Calculated properties

hydroxylated monoclinic HfO2(-111), with 2.3 terminal OH and 2.3 bridging OH per nm², N atom (bonded to 2 H and C, and to Hf of the surface; donating an H bond to O) of intact adsorbed BuNH2, coverage 0.76 per nm² by PBEsol ΔSCF on r2SCAN+rVV10 geometries (remark: not checked against measurements) -> core-level N 1s binding-energy shift (relative to N bonded to 2 H and C in gaseous BuNH2) -0.25 eV
nitrogen vacancy near the interface of silicon (001) with Si3N4, 0.5 Å into the Si from interface 2, at a site bonded to 3 Si, Fermi level at the VBM of Si, against N2 molecules by HISS (remark: one site in one model; not converged with the cell's size; not checked against measurements) -> formation energy for a defect charge of -1 4.53 eV
Al3Lu (Pm-3m, cubic), anti-site disordering, S_LRO = 0.00, versus 1 for the ordered crystal and 0 for random site occupancy by r2SCAN on PBEsol geometries (remark: the lattice partly rebuilt itself on relaxing; a cell changed shape, which a film might not allow) -> Fermi-level DOS per atom 0.44 states/(eV atom), energy per atom relative to the perfect crystal 0.220 eV/atom
WN (Pm-3m, cubic), bound F–vacancy pair, with the vacancy on the W site,, 3 W adjacent to F, host N shifted off the ideal sites, including the cost of creating the vacancy, F supplied by HF with H2 evolution, pure W as reference for the removed atom by r²SCAN (remark: not checked against measurements) -> dissolution energy neglecting zero-point vibrations 2.37 eV, heat of solution with zero-point correction 2.32 eV
hydroxylated α-Al2O3(0001) with 15.3 × 10¹⁴ bridging OH cm⁻² and 2.9 × 10¹⁴ adsorbed HCl cm⁻², reaction HCl(g) → HCl(surface, split or whole), cell area 1.37 nm² by (RPA+rSE)@PBEsol//r2SCAN+rVV10 (remark: not checked against measurements) -> integral reaction energy at this coverage, averaged from zero coverage -0.60 eV
GaSe-type AlTe monolayer on a polar α-In2Se3 monolayer, 1×1 on 1×1 cells, the polar layer strained to fit, the polar layer's dipole away from GaSe-type AlTe, which lies on its sixfold side by rev-vdW-DF2 with spin-orbit coupling (remark: not checked against measurements) -> highest valence-band energy minus the top-side vacuum energy, at 0.27 of the way from the Γ point to the K point -5.328 eV, projected weight of the highest-energy valence band state on layer 1 from the bottom 19 %, projected weight of the highest-energy valence band state on layer 2 from the bottom 81 %, Γ-point CB edge position vs. top vacuum level -5.120 eV, fraction of the CBM probability density in layer 1 from the bottom 72 %, fraction of the CBM probability density in layer 2 from the bottom 28 %
elementary step SiF2(CH3)2* + * → SiF(CH3)2* + F* on W(110) by harmonic transition-state theory on rev-vdW-DF2 (remark: this method missed its lab check on barriers; DFT didn't follow the whole path) -> log₁₀ of the forward rate constant kf (s⁻¹) at 200 °C 8.6, log₁₀ of the forward rate constant kf (s⁻¹) at 300 °C 9.2, log₁₀ of the forward rate constant kf (s⁻¹) at 400 °C 9.6, log10 of the backward rate constant in site⁻¹ s⁻¹ at 300 °C and unit coverages 5.5, log10 γ at 300 °C, γ = reaction probability per gas-surface collision -3.4
Al (Fm-3m, cubic), substitutional-interstitial Si-O pair (Si on the Al site), pair at 1.88 Å in a cell of 108 lattice sites, no bridging host atoms, 3 Al in the first shell of O by r²SCAN -> minimum O-Al distance 1.89 Å
amorphous InGaZnO4 of low density (5.24 g/cm³), In atom (with a share of the trapped electrons; neighbours O at 2.29, 2.41 and 2.50 Å; nearest metal Zn at 3.04 Å; 2.51 Å from the defect) at interstitial H (charge -1; as a hydroxyl; nearest metals In at 2.5 Å, In at 2.7 Å, Zn at 2.8 Å, In at 2.8 Å and In at 3.1 Å) by r²SCAN (remark: a learned potential made the glass; metals trap two of the electrons, and in HSE06 such forms are almost never as stable as charge +1; includes a lasting rearrangement of the glass) -> change in atomic-sphere s occupancy Δns (same atom, with the defect minus without) 0.40
alpha-quartz SiO2, Sb substitutional on Si by DD-RSH-CAM (remark: this method missed its lab check) -> highest stable charge state 1 e, lower limit of the stable charge states -3 e
aqueous-phase H2O2 oxidation of the SiH2(OH)-SiH2OH cluster model of Si at its Si-Si bond, reactants plus 3 explicit H2O, etchant conc. 1 M, multistep oxidative route by DLPNO-CCSD(T)/CBS//B3LYP-D4 plus ωB97M-V/SMD solvation (remark: this method missed its lab check) -> Gibbs energy of activation at 25 °C taken as the largest increase from the reactants or any preceding minimum 96.9 kJ mol⁻¹, common logarithm of the transition-state theory (TST) rate per bond per second in 1 molar etchant at 25 °C -4.2
CF2 adsorbed on Ge(100)-(2×1), with one OH and one H on each dimer, and every OH on the same side of the row, coverage 0.78 per nm², reacted: CHOF2 (with OH from the surface, on Ge) by rev-vdW-DF2//r2SCAN+rVV10 (remark: not checked against measurements; other products may be lower) -> adsorption energy of the reacted state relative to the gas-phase molecule (negative if exothermic) -2.51 eV
aqueous SiH(GeH3)(OH)-GeH3 + HF2⁻ reaction (Si–Ge cleavage, SiGe cluster model), 3 additional explicit water molecules, 1 M etchant, associative pathway, not the lowest path found by PBE0-D3(BJ)/SMD//B3LYP-D4 (remark: this method missed its lab check; ωB97M-V's barriers for Ge and SiGe are far above those from measured etch rates) -> Gibbs energy of activation at 25 °C taken as the largest increase from the reactants or any preceding minimum 68.2 kJ mol⁻¹
isolated Sr⁰–Tl⁰ atom pair, lowest state found, E(AB) − E(A) − E(B) by scalar-relativistic ωB97M-V (remark: not checked against measurements) -> V(r = 0.35 Å) 10437.3 eV, V(r = 0.4 Å) 7202.4 eV, V(r = 0.45 Å) 5059.0 eV, V(r = 0.5 Å) 3605.5 eV, V(r = 0.6 Å) 1970.2 eV, V(r = 0.7 Å) 1159.6 eV
aqueous [Au(CH2N5)(H2O)], linear, singlet, ligand bound by 1 ring N; ligand, in any protonation state: 5-aminotetrazolate by ωB97M-V/SMD//B3LYP-D4 with no outer waters -> HOMO eigenvalue -8.830 eV, orbital energy of the possibly diffuse LUMO 0.752 eV, Gibbs energy of solvation in a continuum solvent -145.1 kJ mol⁻¹, molecular electric dipole moment 17.62 D
reaction cyclo[CH2CH2CH2CHCHCH]* → chd* + H* on Al-terminated RuAl(100), chd: 1,3-cyclohexadiene by harmonic transition-state theory on rev-vdW-DF2 (remark: this method missed its lab check on barriers) -> log₁₀ of the forward rate constant kf (s⁻¹) at 200 °C 1.6, log₁₀ of the forward rate constant kf (s⁻¹) at 300 °C 3.6, log₁₀ of the forward rate constant kf (s⁻¹) at 400 °C 4.9, log10 of the backward rate constant in site⁻¹ s⁻¹ at 300 °C and unit coverages 3.9